Simulation summary

aqueous cleavage of the Si-O bond of SiF3-OSi(CH3)3 (a cluster model of a silylated oxide or low-k film) by HF with H3O⁺, 3 further explicit waters, etchant at 1 mol/L, its parts already together, associative path; PBE0-D3(BJ)/SMD//B3LYP-D4 (remark: this method missed its lab check); G(reactant complex) − G(separated reactants) at 25 °C: 36.1 kJ mol⁻¹; Gibbs free energy of the first transition state (Si-F bond formation and H transfer) relative to the separated reactants at 25 °C: 59.9 kJ mol⁻¹; Gibbs energy change from the separated reactants to the first intermediate (adduct) at 25 °C: 39.8 kJ mol⁻¹; Gibbs free energy change from the isolated reactants to the second transition state (hydrogen transfer) at 25 °C: 40.0 kJ mol⁻¹; ΔG(separated reactants → adduct Int2) at 25 °C: 31.5 kJ mol⁻¹; ΔG(TS3, Si–O formation) vs. separated reactants at 25 °C: 42.1 kJ mol⁻¹
dissociation of adsorbed N2H4 into 2 adsorbed NH2 on Mo(111); RPBE//rev-vdW-DF2; Ea from the adsorbed reactant: 0.28 eV; apparent activation energy relative to the gas-phase reactant: -0.42 eV
cubic C (carbon) (space group Fd-3m), Al_C, in the growth that favours it most, with chemical potentials relative to the elements of -0.47 eV for Al and 0.12 eV for C; r²SCAN with HSE06 band edges (remark: not converged with the cell's size; not checked against measurements); formation energy E_f of the defect with charge +1 for a Fermi level at the top of the valence band: 7.98 eV; formation energy E_f of the defect with charge 0 for a Fermi level at the top of the valence band: 8.42 eV; formation energy E_f of the defect with charge -1 for a Fermi level at the top of the valence band: 9.66 eV; formation energy with the Fermi level at midgap: 7.01 eV
aqueous half-reaction [VO2Cl(OH)]⁻ + H2O + H⁺ + e⁻ ⇌ [VOCl(OH)2(H2O)]⁻; ωB97M-V/SMD//B3LYP-D4 with no outer waters (remark: this method missed its lab check; the method's mean absolute error on like measurements is 0.49 V); standard redox potential (vs. SHE): 0.58 V
amorphous SiO2 with 4.1 Si-CH3 groups/nm², Cl atom (bonded to Al; one of 3 alike) of intact adsorbed AlCl3, coverage 0.69 per nm²; r²SCAN+rVV10 (remark: one small patch, and a learned potential made the glass); r(Cl-Al): 2.11 Å; vertical position with respect to the top non-H surface atom prior to adsorption: 0.7 Å
a-InZnO (In:Zn = 2:1), O atom (bonded to 2 In and 2 Zn at 1.92 to 2.36 Å), defect-free, quenched sample 2; LAK on r²SCAN geometries (remark: such values missed their lab check; a learned potential made the glass); ¹⁷O quadrupolar coupling constant C_Q: -2.56 MHz
bare (111)-oriented silver surface, ordered monolayer of the carboxylic acid C19H38O2 (R-COOH → RCOO* + ½ H2, R = octadecyl), 3.97 molecules per nm², 2 per cell; rev-vdW-DF2 (remark: not checked against measurements); reaction energy per molecule relative to the uncoated surface and gas-phase molecules (negative = favorable): -1.68 eV; reaction energy per unit area relative to the uncoated surface and gas-phase molecules (negative = favorable): -6.7 eV/nm²; bare-surface work function Φ0: 4.77 eV
an adlayer of NH2 on Si-terminated hexagonal MoSi2(10-11), 1.07 nm² cell; RPBE//rev-vdW-DF2 (remark: not checked against measurements; the surface itself rearranges; lies above a mixture of thinner and denser layers in rev-vdW-DF2); mean energy of formation per adsorbate from NH3(g) and H2(g) at 5.6 per nm²: -0.35 eV
amorphous Si3N4, surface groups: 4.3 NH2/nm² + 4.3 NH/nm², reaction N-H* + Ta(NtBu)(NMe2)3 → N-Ta(NHtBu)(NMe2)3* (Ta(NtBu)(NMe2)3 = (tert-butylimido)tris(dimethylamido)tantalum), 1.16 nm² cell; rev-vdW-DF2//r²SCAN+rVV10 (remark: r2SCAN+rVV10 missed its lab check on barriers; its edge-sharing tetrahedra may be unusually reactive; one patch of a glass that a learned potential made; the slab has a lower form); energy of the transition state with respect to the separated reactants: -0.29 eV
Ge(111), with one H on each top Ge atom, etch step (*Ge)3GeH + H2O(g) → (*Ge)3Ge(OH) + H2(g) (H2O replacing H), 1.25 nm² cell; r²SCAN+rVV10 (remark: its k-points omit Γ, so the gap may be too wide); position of the slab's highest filled level prior to reaction, with the vacuum level set to zero: -4.69 eV; energy of the lowest unoccupied state of the initial slab, referenced to vacuum: -3.21 eV; position of the slab's highest occupied electronic level after the step and loss of any gaseous product (vacuum level set to zero): -4.75 eV
ionization of [CoF3(H2O)3] in water to its conjugate base [CoF3(OH)(H2O)2]⁻ and H⁺; ωB97M-V/C-PCM//B3LYP-D4 with no outer waters and a literature proton hydration energy (remark: the same calculation in ωB97M-V/SMD missed its lab check; a species may have a lower form); acidity constant pK_a at 25 °C: 5.7
reaction BaH2(g) + e⁻ → BaH(g) + H⁻(g); PBE0-D3(BJ)//ωB97X-D3(BJ) (remark: not checked against measurements); thermochemical threshold Eth(0 K): 1.74 eV